Simulation summary

hydrogenated amorphous silicon carbon nitride (SiCN:H) with 39 at.% H (model composition Si36N22C28H54), reaction Si-N + CH3OH → Si-OCH3 + H-N of one molecule with one Si-N bond, reaction at the bond whose TS lies lowest of those examined | PBE0-D3(BJ) on r²SCAN+rVV10 geometries (remark: barely checked against measurements; the glass is a bond-switching model; probably about 0.2 eV too low, to judge by coupled cluster on molecules; the attacked bond doesn't fully break) | activation energy E_a from the lowest-energy pre-reaction state at the bond: 0.94 eV
quartz (SiO2) (P3221, No. 154), substitutional As impurity at the Si site next to a substitutional P impurity at the Si site (As_Si–P_Si), charge +1, spin 1/2, about C1 symmetry, nucleus: O with 1 Si at 1.65 Å and 1 As at 1.78 Å, 1.78 Å from the atom with the most spin | PBEsol on HSE06 geometries (remark: this charge is never the stable one) | Fermi contact hyperfine coupling a_iso of ¹⁷O: -53.7 MHz | ¹⁷O anisotropic hfi parameter (A∥ − a)/2: -39.7 MHz | ¹⁷O quadrupolar coupling constant C_Q: -5.96 MHz | net spin within the atom's Voronoi cell: 0.229 electrons
SO2 on Ru(0001) bearing a (2×2) quarter layer of O at hcp sites, non-dissociative adsorption, θ = 0.99 nm⁻² | rev-vdW-DF2 (remark: not checked against measurements) | E_ad (negative values indicate attraction to the surface): -1.75 eV
4H-SiC, polytype: 4H, site: C_h (hexagonal) | DFT (r2SCAN) | carbon–silicon distance for the 3 closest silicon neighbors: 1.88 Å | spring constant along the C–Si axis for each of the 3 nearest Si atoms: 10.3 eV/Å² | distance between C and its 4th closest Si neighbour: 1.89 Å | k_stretch(C–Si) for the 4th nearest Si: 9.6 eV/Å²